First-principles data

Cu3MnO6 (Cmmm) by r2SCAN+U -> electrons per atom (filled shells, Cu 3d) 9.0, band centre from the Fermi level (filled shells, Cu 3d) -4.68 eV, electrons per atom (filled shells, Mn 3d) 4.9, band centre from the Fermi level (filled shells, Mn 3d) -3.93 eV, electrons per atom (filled shells, O 2p) 5.0, band centre from the Fermi level (filled shells, O 2p) -3.50 eV
Y2Ga3Ge (Pmm2) by r2SCAN -> states at the Fermi level 0.29 per eV per atom
TiNbAl (Pnma) by r2SCAN -> reflectance (450 nm) 56 %, reflectance (550 nm) 57 %, reflectance (633 nm) 57 %, reflectance (650 nm) 57 %
Mn4Pd15Bi (P4/mmm) by r2SCAN -> computed band gap with spin-orbit coupling 0.00 eV
Y6PdSe3S2 (C2/m) by r2SCAN -> states at the Fermi level per eV per atom of its element (Y 4d) 0.63, states at the Fermi level per eV per atom of its element (Pd 4d) 0.093, states at the Fermi level per eV per atom of its element (Se 4p) 0.082, states at the Fermi level per eV per atom of its element (S 3p) 0.046
Ba2Ag(PO4)2 (C2/m) by r2SCAN -> hole mass (along b) 1.9 m_e, hole mass (at 5° from a) 5.5 m_e, hole mass (at 5° from the normal to the ab plane) 49 m_e
Ca3Pa2PuP6 (C2/m) by r2SCAN -> states at Fermi level with spin-orbit coupling 0.64 per eV per atom
Y4SiSbSe2 (P2/m) by r2SCAN+rVV10 -> nearest neighbours (Y–Si) 2.86 Å, nearest neighbours (Y–Se) 2.92 Å, nearest neighbours (Y–Sb) 2.98 Å
MnCr2Se4 (C2/m) by r2SCAN -> mean electron mass 2.10 electron masses
Ba4Ag2In (R-3m) by r2SCAN -> electrons per atom (filled shells, Ba 5p) 6.0, band centre from the Fermi level (filled shells, Ba 5p) -14.39 eV, electrons per atom (filled shells, Ag 4d) 9.9, band centre from the Fermi level (filled shells, Ag 4d) -4.66 eV, electrons per atom (filled shells, In 5s) 1.7, band centre from the Fermi level (filled shells, In 5s) -4.91 eV
Ti5Sn3P (P63/mcm) by r2SCAN -> states at the Fermi level 0.56 per eV per atom
FeRu2Ir3 (P2_1/m) by r2SCAN -> states at Fermi level with spin-orbit coupling 0.95 per eV per atom, cohesive energy with spin-orbit coupling 6.03 eV/atom
A15 Ta3Au by r2SCAN -> mean spins with what they induce (Ta) 0.14 μB
Ba3In(BO3)3 (R-3) by r2SCAN -> elastic constant (C15) 10.3 GPa
Ca(OH)Cl (P3m1) by HSE06 -> computed least direct gap 6.75 eV, computed band gap with spin-orbit coupling 6.71 eV
Nb6SbTe (Pm-3) by r2SCAN -> plasma frequency 3.48 eV, rms Fermi velocity 4.52 ×10⁵ m/s, resistivity times mean free path 18.9 ×10⁻¹⁶ Ω m²